DFT results

Rb3NaRu2O8 in P-3m1, trigonal by HSE06 -> calculated smallest direct gap 2.63 eV